Relaxed structures from a DFT study of the ligand transfer F* + CH3COOH → CH3COO* + HF, which hands CH3COO to a top Li atom (originally bonded to 5 F) on LiF(100)

They can include metastable forms and reference structures, such as a clean host or a free molecule. Learned potentials proposed many of the starting structures, and made any amorphous part.

A slab (C2F75H4Li75O2), relaxed in r2SCAN+rVV10 with the first 60 atoms held:
158
Lattice="11.5842 0 0 -5.4514 10.2214 0 0 0 25" pbc="T T F"
F 0 0 6
F 2.726 0.682 6
F 5.452 1.363 6
F 8.177 2.044 6
F -0.681 2.726 6
F 2.045 3.407 6
F 4.77 4.088 6
F 7.496 4.77 6
F -1.363 5.451 6
F 1.363 6.133 6
F 4.089 6.814 6
F 6.814 7.496 6
F -2.044 8.177 6
F 0.682 8.859 6
F 3.407 9.54 6
Li 7.155 0.34 6.057
Li 9.881 1.022 6.057
Li 1.022 1.703 6.057
Li 3.748 2.385 6.057
Li 6.473 3.066 6.057
Li 9.199 3.748 6.058
Li 0.341 4.429 6.057
Li 3.066 5.111 6.057
Li 5.792 5.792 6.057
Li -3.066 6.473 6.057
Li -0.341 7.155 6.058
Li 2.385 7.836 6.057
Li 5.111 8.518 6.057
Li -3.748 9.199 6.057
Li -1.022 9.881 6.058
Li 0 0 7.998
F 7.155 0.341 8.009
Li 2.725 0.681 7.998
F 9.881 1.022 8.008
Li 5.451 1.363 7.999
F 1.023 1.704 8.008
Li 8.177 2.044 7.998
F 3.748 2.385 8.009
Li -0.682 2.725 7.998
F 6.474 3.067 8.008
Li 2.044 3.407 7.998
F 9.2 3.748 8.008
Li 4.77 4.088 7.998
F 0.341 4.429 8.008
Li 7.495 4.77 7.998
F 3.067 5.111 8.009
Li -1.363 5.451 7.998
F 5.793 5.792 8.008
Li 1.363 6.133 7.998
F -3.066 6.474 8.008
Li 4.088 6.814 7.998
F -0.34 7.155 8.008
Li 6.814 7.495 7.998
F 2.385 7.837 8.009
Li -2.045 8.177 7.998
F 5.111 8.518 8.008
Li 0.681 8.858 7.998
F -3.747 9.199 8.008
Li 3.407 9.54 7.998
F -1.022 9.881 8.008
F 0.001 0.001 9.99
Li 7.156 0.339 9.991
F 2.728 0.684 9.991
Li 9.883 1.021 9.99
F 5.452 1.365 9.994
Li 1.022 1.704 9.991
F 8.176 2.045 9.993
Li 3.749 2.388 9.993
F -0.681 2.726 9.991
Li 6.475 3.07 9.993
F 2.046 3.408 9.994
Li 9.197 3.751 9.994
F 4.77 4.088 9.995
Li 0.34 4.43 9.991
F 7.493 4.77 9.996
Li 3.069 5.113 9.994
F -1.363 5.452 9.992
Li 5.793 5.793 10.002
F 1.364 6.131 9.994
Li -3.069 6.472 9.995
F 4.089 6.811 9.996
Li -0.342 7.155 9.992
F 6.813 7.493 9.995
Li 2.389 7.835 9.995
F -2.044 8.177 9.991
Li 5.111 8.515 9.995
F 0.681 8.859 9.992
Li -3.749 9.196 9.993
F 3.407 9.54 9.991
Li -1.022 9.879 9.991
F 7.156 0.341 11.976
Li 2.721 0.673 11.977
F 9.883 1.023 11.972
Li 5.452 1.36 11.983
F 1.024 1.706 11.976
Li 8.186 2.041 11.977
F 3.751 2.391 11.984
Li -0.682 2.726 11.984
F 6.465 3.066 11.986
Li 2.042 3.408 11.986
F 9.2 3.745 11.975
Li 4.781 4.107 11.986
F 0.341 4.43 11.977
Li 7.48 4.785 12.011
F 3.071 5.102 11.989
Li -1.368 5.453 11.987
F 5.786 5.782 12
Li 1.36 6.137 11.982
F -3.063 6.472 11.978
Li 4.108 6.809 12.008
F -0.341 7.155 11.975
Li 6.808 7.485 11.996
F 2.382 7.836 11.975
Li -2.048 8.175 11.988
F 5.108 8.522 11.975
Li 0.682 8.857 11.984
F -3.743 9.206 11.967
Li 3.41 9.535 11.986
F -1.02 9.883 11.976
Li -5.45 10.218 11.986
Li 7.16 0.328 13.925
Li 9.883 1.019 13.924
Li 1.01 1.702 13.927
Li 3.713 2.332 13.907
Li 6.532 3.034 13.905
Li 9.206 3.752 13.923
Li 0.333 4.429 13.926
Li 3.031 5.14 13.919
Li -3.071 6.477 13.941
Li -0.343 7.155 13.926
F 6.835 7.535 13.949
Li 2.388 7.842 13.926
Li 5.113 8.522 13.938
Li -3.748 9.199 13.924
Li -1.017 9.871 13.928
F -0.003 0.011 13.984
F 2.722 0.676 13.983
F 5.452 1.364 13.987
F 8.186 2.033 13.984
F -0.683 2.729 13.987
F 2.04 3.405 13.991
F 7.51 4.745 13.983
F -1.36 5.452 13.989
F 1.355 6.133 13.987
F 4.067 6.823 13.978
F -2.034 8.179 13.986
F 0.685 8.859 13.986
F 3.407 9.543 13.985
F 4.738 4.047 14.093
Li 5.833 5.894 14.172
H 4.931 3.936 15.647
O 5.935 5.917 16.208
O 5.137 3.869 16.624
C 5.726 5.003 16.985
C 6.111 5.026 18.43
H 6.88 4.272 18.604
H 6.491 6.006 18.699
H 5.256 4.76 19.051

A slab (C2F75H4Li75O2), relaxed in r2SCAN+rVV10 with the first 60 atoms held:
158
Lattice="11.5842 0 0 -5.4514 10.2214 0 0 0 25" pbc="T T F"
F 0 0 6
F 2.726 0.682 6
F 5.452 1.363 6
F 8.177 2.044 6
F -0.681 2.726 6
F 2.045 3.407 6
F 4.77 4.088 6
F 7.496 4.77 6
F -1.363 5.451 6
F 1.363 6.133 6
F 4.089 6.814 6
F 6.814 7.496 6
F -2.044 8.177 6
F 0.682 8.859 6
F 3.407 9.54 6
Li 7.155 0.34 6.057
Li 9.881 1.022 6.057
Li 1.022 1.703 6.057
Li 3.748 2.385 6.057
Li 6.473 3.066 6.057
Li 9.199 3.748 6.058
Li 0.341 4.429 6.057
Li 3.066 5.111 6.057
Li 5.792 5.792 6.057
Li -3.066 6.473 6.057
Li -0.341 7.155 6.058
Li 2.385 7.836 6.057
Li 5.111 8.518 6.057
Li -3.748 9.199 6.057
Li -1.022 9.881 6.058
Li 0 0 7.998
F 7.155 0.341 8.009
Li 2.725 0.681 7.998
F 9.881 1.022 8.008
Li 5.451 1.363 7.999
F 1.023 1.704 8.008
Li 8.177 2.044 7.998
F 3.748 2.385 8.009
Li -0.682 2.725 7.998
F 6.474 3.067 8.008
Li 2.044 3.407 7.998
F 9.2 3.748 8.008
Li 4.77 4.088 7.998
F 0.341 4.429 8.008
Li 7.495 4.77 7.998
F 3.067 5.111 8.009
Li -1.363 5.451 7.998
F 5.793 5.792 8.008
Li 1.363 6.133 7.998
F -3.066 6.474 8.008
Li 4.088 6.814 7.998
F -0.34 7.155 8.008
Li 6.814 7.495 7.998
F 2.385 7.837 8.009
Li -2.045 8.177 7.998
F 5.111 8.518 8.008
Li 0.681 8.858 7.998
F -3.747 9.199 8.008
Li 3.407 9.54 7.998
F -1.022 9.881 8.008
Li 7.156 0.338 9.996
F 2.724 0.683 9.991
Li 9.878 1.019 9.996
F 5.452 1.364 9.992
Li 1.022 1.704 9.99
F 8.178 2.045 9.992
Li 3.749 2.384 9.992
F -0.68 2.725 9.992
Li 6.474 3.065 9.991
F 2.046 3.409 9.993
Li 9.202 3.746 9.991
F 4.77 4.09 9.994
Li 0.342 4.434 9.995
F 7.495 4.771 9.993
Li 3.065 5.113 9.993
F -1.363 5.451 9.992
Li 5.791 5.793 9.993
F 1.365 6.134 9.996
Li -3.065 6.474 9.992
F 4.089 6.815 9.995
Li -0.338 7.155 9.996
F 6.813 7.495 9.994
Li 2.384 7.837 10.002
F -2.045 8.177 9.992
Li 5.108 8.518 9.994
F 0.683 8.858 9.996
Li -3.747 9.199 9.992
F 3.408 9.538 9.997
Li -1.02 9.88 9.994
F 6.132 10.219 9.994
Li 0.001 0.006 11.981
F 7.156 0.346 11.977
Li 2.727 0.681 11.984
F 9.884 1.023 11.977
Li 5.453 1.359 11.987
F 1.023 1.703 11.974
Li 8.178 2.04 11.987
F 3.747 2.388 11.976
Li -0.681 2.726 11.985
F 6.474 3.069 11.976
Li 2.04 3.404 11.98
F 9.201 3.747 11.975
Li 4.772 4.086 11.985
F 0.342 4.426 11.976
Li 7.505 4.765 11.978
F 3.075 5.115 11.986
Li -1.358 5.453 11.987
F 5.788 5.796 11.983
Li 1.369 6.154 12.008
F -3.068 6.472 11.977
Li 4.07 6.826 11.985
F -0.345 7.153 11.977
Li 6.817 7.497 11.986
F 2.394 7.831 11.998
Li -2.04 8.178 11.987
F 5.11 8.51 11.988
Li 0.693 8.852 12
F -3.751 9.199 11.976
Li 3.392 9.525 12.011
F -1.03 9.886 11.969
Li 7.153 0.339 13.94
Li 9.878 1.032 13.926
Li 1.024 1.703 13.925
Li 3.753 2.377 13.927
Li 6.475 3.056 13.928
Li 9.2 3.748 13.926
Li 0.333 4.431 13.926
Li 3.033 5.065 13.908
Li 5.847 5.76 13.905
Li -3.057 6.478 13.928
Li -0.339 7.159 13.94
Li 5.132 8.568 13.914
Li -3.739 9.2 13.927
Li -1.022 9.881 13.925
F 0.009 0.006 13.988
F 2.727 0.68 13.987
F 5.45 1.372 13.986
F 8.177 2.049 13.988
F -0.681 2.727 13.989
F 2.045 3.396 13.988
F 4.77 4.092 13.99
F 7.502 4.766 13.984
F -1.367 5.45 13.989
F 1.358 6.106 13.979
F 6.812 7.495 13.991
F -2.053 8.175 13.986
F 0.645 8.881 13.953
F 3.425 9.555 13.984
F 4.132 6.789 14.091
Li 2.295 7.89 14.18
H 4.132 6.741 15.656
O 2.222 7.879 16.212
O 4.087 6.724 16.655
C 2.989 7.379 17.015
C 2.805 7.439 18.498
H 1.863 7.92 18.738
H 2.839 6.432 18.916
H 3.632 7.996 18.941

A slab (C2F75H4Li75O2), relaxed in r2SCAN+rVV10 with the first 60 atoms held:
158
Lattice="11.5842 0 0 -5.4514 10.2214 0 0 0 25" pbc="T T F"
F 0 0 6
F 2.726 0.682 6
F 5.452 1.363 6
F 8.177 2.044 6
F -0.681 2.726 6
F 2.045 3.407 6
F 4.77 4.088 6
F 7.496 4.77 6
F -1.363 5.451 6
F 1.363 6.133 6
F 4.089 6.814 6
F 6.814 7.496 6
F -2.044 8.177 6
F 0.682 8.859 6
F 3.407 9.54 6
Li 7.155 0.34 6.057
Li 9.881 1.022 6.057
Li 1.022 1.703 6.057
Li 3.748 2.385 6.057
Li 6.473 3.066 6.057
Li 9.199 3.748 6.058
Li 0.341 4.429 6.057
Li 3.066 5.111 6.057
Li 5.792 5.792 6.057
Li -3.066 6.473 6.057
Li -0.341 7.155 6.058
Li 2.385 7.836 6.057
Li 5.111 8.518 6.057
Li -3.748 9.199 6.057
Li -1.022 9.881 6.058
Li 0 0 7.998
F 7.155 0.341 8.009
Li 2.725 0.681 7.998
F 9.881 1.022 8.008
Li 5.451 1.363 7.999
F 1.023 1.704 8.008
Li 8.177 2.044 7.998
F 3.748 2.385 8.009
Li -0.682 2.725 7.998
F 6.474 3.067 8.008
Li 2.044 3.407 7.998
F 9.2 3.748 8.008
Li 4.77 4.088 7.998
F 0.341 4.429 8.008
Li 7.495 4.77 7.998
F 3.067 5.111 8.009
Li -1.363 5.451 7.998
F 5.793 5.792 8.008
Li 1.363 6.133 7.998
F -3.066 6.474 8.008
Li 4.088 6.814 7.998
F -0.34 7.155 8.008
Li 6.814 7.495 7.998
F 2.385 7.837 8.009
Li -2.045 8.177 7.998
F 5.111 8.518 8.008
Li 0.681 8.858 7.998
F -3.747 9.199 8.008
Li 3.407 9.54 7.998
F -1.022 9.881 8.008
F 0.001 0 9.992
Li 7.156 0.34 9.992
F 2.727 0.681 9.992
Li 9.881 1.02 9.992
F 5.453 1.365 9.994
Li 1.025 1.702 9.991
F 8.177 2.046 9.994
Li 3.749 2.389 9.996
F -0.682 2.726 9.993
Li 6.472 3.069 9.994
F 2.044 3.406 9.992
Li 9.197 3.748 9.993
F 4.773 4.089 9.997
Li 0.343 4.43 9.992
F 7.496 4.77 9.995
Li 3.069 5.111 9.996
F -1.364 5.451 9.994
Li 5.791 5.793 10.002
F 1.362 6.132 9.991
Li -3.069 6.474 9.993
F 4.091 6.813 9.996
Li -0.339 7.155 9.992
F 6.815 7.493 9.997
Li 2.387 7.835 9.994
F -2.044 8.176 9.993
Li 5.112 8.515 9.996
F 0.68 8.86 9.99
Li -3.751 9.197 9.995
F 3.408 9.541 9.992
Li -1.022 9.882 9.99
F 7.155 0.344 11.976
Li 2.726 0.683 11.985
F 9.881 1.024 11.976
Li 5.448 1.362 11.983
F 1.024 1.702 11.975
Li 8.177 2.041 11.986
F 3.749 2.382 11.976
Li -0.673 2.72 11.978
F 6.481 3.072 11.99
Li 2.048 3.409 11.987
F 9.194 3.75 11.983
Li 4.776 4.108 12.009
F 0.338 4.427 11.976
Li 7.477 4.781 11.985
F 3.061 5.108 11.976
Li -1.36 5.451 11.984
F 5.801 5.786 11.998
Li 1.367 6.134 11.986
F -3.066 6.466 11.985
Li 4.099 6.807 11.999
F -0.343 7.155 11.976
Li 6.799 7.48 12.01
F 2.377 7.841 11.969
Li -2.041 8.185 11.978
F 5.112 8.522 11.979
Li 0.683 8.859 11.984
F -3.744 9.201 11.976
Li 3.409 9.535 11.987
F -1.02 9.882 11.974
Li 6.134 10.216 11.988
Li 7.16 0.333 13.927
Li 9.883 1.01 13.927
Li 1.023 1.704 13.926
Li 3.74 2.387 13.927
Li 6.444 3.031 13.921
Li 9.251 3.713 13.906
Li 0.348 4.433 13.928
Li 3.063 5.113 13.939
Li -3.034 6.533 13.904
F 4.05 6.834 13.95
Li -0.33 7.156 13.928
Li 2.385 7.836 13.924
Li 5.109 8.511 13.94
Li -3.751 9.208 13.925
Li -1.019 9.882 13.925
F 0 0.003 13.99
F 2.725 0.682 13.99
F 5.452 1.354 13.989
F 8.179 2.043 13.991
F -0.676 2.722 13.984
F 2.038 3.406 13.987
F 4.761 4.067 13.98
F -1.368 5.45 13.987
F 1.353 6.13 13.985
F 6.84 7.51 13.984
F -2.032 8.186 13.986
F 0.684 8.859 13.987
F 3.406 9.547 13.987
F 7.537 4.741 14.089
Li 5.693 5.831 14.174
H 7.663 4.956 15.636
O 5.674 5.94 16.208
O 7.74 5.178 16.608
C 6.6 5.754 16.976
C 6.59 6.161 18.415
H 7.285 6.992 18.55
H 5.592 6.472 18.707
H 6.941 5.343 19.043

A slab (C2F74H3Li75O2), relaxed in r2SCAN+rVV10 with the first 60 atoms held:
156
Lattice="11.5842 0 0 -5.4514 10.2214 0 0 0 25" pbc="T T F"
F 0 0 6
F 2.726 0.682 6.001
F 5.452 1.363 6.001
F 8.177 2.044 6.001
F -0.681 2.726 6
F 2.045 3.407 6.001
F 4.77 4.088 6
F 7.496 4.77 6
F -1.363 5.451 6
F 1.363 6.133 6.001
F 4.089 6.814 6
F 6.814 7.496 6
F -2.044 8.177 6
F 0.682 8.859 6
F 3.407 9.54 6
Li 7.155 0.34 6.057
Li 9.881 1.022 6.057
Li 1.022 1.703 6.057
Li 3.748 2.385 6.057
Li 6.473 3.066 6.057
Li 9.199 3.748 6.058
Li 0.341 4.429 6.057
Li 3.066 5.111 6.057
Li 5.792 5.792 6.057
Li -3.066 6.473 6.057
Li -0.341 7.155 6.058
Li 2.385 7.836 6.057
Li 5.111 8.518 6.057
Li -3.748 9.199 6.057
Li -1.022 9.881 6.058
Li 0 0 7.998
F 7.155 0.341 8.009
Li 2.725 0.681 7.998
F 9.881 1.022 8.008
Li 5.451 1.363 7.999
F 1.023 1.704 8.008
Li 8.177 2.044 7.998
F 3.748 2.385 8.009
Li -0.682 2.725 7.998
F 6.474 3.067 8.008
Li 2.044 3.407 7.998
F 9.2 3.748 8.008
Li 4.77 4.088 7.998
F 0.341 4.429 8.008
Li 7.495 4.77 7.998
F 3.067 5.111 8.009
Li -1.363 5.451 7.998
F 5.793 5.792 8.008
Li 1.363 6.133 7.998
F -3.066 6.474 8.008
Li 4.088 6.814 7.998
F -0.34 7.155 8.008
Li 6.814 7.495 7.998
F 2.385 7.837 8.009
Li -2.045 8.177 7.998
F 5.111 8.518 8.008
Li 0.681 8.858 7.998
F -3.747 9.199 8.008
Li 3.407 9.54 7.998
F -1.022 9.881 8.008
F 11.579 -0.001 9.998
Li 7.154 0.341 9.996
F 2.726 0.682 9.991
Li 9.884 1.023 9.993
F 5.457 1.36 9.996
Li 1.022 1.7 9.995
F 8.178 2.039 9.997
Li 3.746 2.386 9.992
F -0.684 2.722 9.994
Li 6.474 3.068 9.993
F 2.043 3.408 9.988
Li 9.198 3.75 9.991
F 4.77 4.088 9.99
Li 0.342 4.43 9.99
F 7.496 4.769 9.989
Li 3.069 5.113 9.995
F -1.361 5.451 9.988
Li 5.791 5.794 9.996
F 1.365 6.138 9.995
Li -3.069 6.475 9.995
F 4.087 6.819 9.997
Li -0.342 7.156 9.993
F 6.811 7.498 9.995
Li 2.385 7.833 9.993
F -2.043 8.178 9.99
Li 5.117 8.514 10.001
F 0.687 8.861 9.998
Li -3.75 9.199 9.996
F 3.407 9.54 9.994
Li -1.023 9.88 9.993
Li 3.43 9.526 11.945
F 7.176 0.329 12.01
Li 2.722 0.682 11.985
F 9.865 1.008 12.001
Li 5.446 1.367 11.984
F 1.022 1.71 11.97
Li 8.174 2.053 11.995
F 3.749 2.384 11.972
Li -0.673 2.735 11.979
F 6.473 3.063 11.972
Li 2.045 3.406 11.984
F 9.202 3.75 11.97
Li 4.767 4.091 11.985
F 0.339 4.43 11.971
Li 7.494 4.777 11.985
F 3.061 5.107 11.969
Li -1.365 5.454 11.982
F 5.794 5.789 11.974
Li 1.36 6.123 11.982
F -3.063 6.472 11.97
Li 4.103 6.824 12.013
F -0.339 7.154 11.972
Li 6.803 7.503 12.003
F 2.391 7.858 12.002
Li -2.05 8.176 11.986
F 5.096 8.526 12.003
Li 0.676 8.857 11.998
F -3.744 9.199 11.973
F -1.018 9.884 11.974
Li 6.131 10.202 12.012
Li 7.092 0.381 13.941
Li 9.933 1.096 13.912
Li 1.039 1.703 13.928
Li 3.749 2.384 13.93
Li 6.473 3.084 13.926
Li 9.191 3.773 13.923
Li 0.341 4.43 13.928
Li 3.074 5.095 13.927
Li 5.787 5.781 13.938
Li -3.071 6.477 13.929
Li -0.363 7.151 13.926
Li 2.35 7.756 13.924
Li -3.744 9.207 13.939
Li -1.039 9.872 13.925
F 0.025 0.032 13.958
F 2.737 0.684 13.98
F 5.447 1.366 13.992
F 8.176 2.088 13.985
F -0.677 2.745 13.982
F 2.047 3.405 13.982
F 4.773 4.076 13.981
F 7.492 4.775 13.98
F -1.368 5.455 13.982
F 1.349 6.119 13.983
F 4.072 6.774 13.957
F 6.846 7.478 13.979
F -2.047 8.179 13.981
F 0.648 8.842 13.99
Li 5.223 8.444 14.177
O 3.321 9.595 14.394
C 3.6 9.445 15.665
O 4.593 8.832 16.053
H 1.62 9.705 16.443
H 8.06 0.939 16.466
C 2.629 10.079 16.633
H 2.913 9.872 17.661
